As6Ce2Sr3Th [C2/m] by r2SCAN+rVV10 => V/N 28.7 A^3/atom